periodic (001) heterostructure of alternating SrTiO3 and SrHfO3 perovskite layers, alternating 2 and 2 cation planes, zero stress by DFT (LDA) (remark: not checked against measurements) -> energy measured from the phase-separated perovskites 0.5 SrTiO3 + 0.5 SrHfO3 61.1 meV per formula unit